First-principles data

tetragonal BSiTa4 in P4/mcc | DFT-r2SCAN | density 14.29 g/cm³ | energy above competing phases 13 meV/atom | cohesive energy 7.75 eV/atom | states at Fermi level 0.34 per eV per atom
tetragonal Al8Fe4Mg in I4/mmm | DFT-r2SCAN | density 4.44 g/cm³ | energy above competing phases 35 meV/atom | cohesive energy 3.97 eV/atom | states at Fermi level 0.17 per eV per atom
monoclinic Br6GdNa3 in P2_1/c | r²SCAN+rVV10 (remark: the magnetic order is undecided) | largest atomic moment 6.97 μB | magnetisation 0.28 T | lead of parallel spins over the best other order 0.0 meV per magnetic atom
orthorhombic O6TlW2 in Ima2 | DFT-r2SCAN | density 8.08 g/cm³ | cohesive energy 5.97 eV/atom | states at Fermi level 0.262 per eV per atom
NaHF(BF4) in Cc | DFT-r2SCAN | calculated band gap 8.57 eV
LiAgF4 in P21/c | DFT-HSE06 | calculated least direct gap 3.40 eV
monoclinic IrNi2OsRe2 in P2_1/m | DFT-r2SCAN | density 18.42 g/cm³ | cohesive energy 6.66 eV/atom | states at Fermi level 0.63 per eV per atom
monoclinic AgInLi6Sn2 in Cm | a learned potential, on a structure that the potential relaxed and DFT didn't | volume by a learned potential, on a structure that it relaxed and DFT didn't 17.78 Å³ per atom | formation energy by a learned potential, on a structure that it relaxed and DFT didn't -0.302 eV per atom | energy above rivals by a learned potential, on a structure that it relaxed and DFT didn't 92 meV per atom
tetragonal BH4KO4 in I4_1/a | G0W0 with the Bethe-Salpeter equation (from r²SCAN) (remark: estimated for the indirect exciton, with the direct one at 8.02 eV) | calculated optical gap by G0W0 and the Bethe-Salpeter equation 7.78 eV
monoclinic CsI3Ti in C2/m | r²SCAN+U | calculated band gap 1.99 eV
UIrPtAlSi in P4/nmm | the Hubbard-I limit (on PBEsol, with multiplets scaled as the lanthanides' are) | f ion's valence in the Hubbard-I limit 4 | energy to bring an electron from the filled bands into the f shell, in the Hubbard-I limit 0.4 eV
monoclinic BP2Rb3 in C2/c | DFT-HSE06 | calculated band gap 2.44 eV
orthorhombic CaCrO4Y in Aem2 | r²SCAN+U | net moment 0.00 μB per atom
ZrOs2IrBe2 in Cmmm | DFT-r2SCAN | density 13.58 g/cm³ | energy above competing phases 264 meV/atom | cohesive energy 6.40 eV/atom | states at Fermi level 0.67 per eV per atom
NiWN2 in P63/mmc | DFT-r2SCAN | bulk modulus 300 GPa
orthorhombic C7Cl2O3Sr2 in Amm2 | r²SCAN+rVV10 | density 2.83 g/cm³ | energy above competing phases 70 meV/atom | cohesive energy 6.39 eV/atom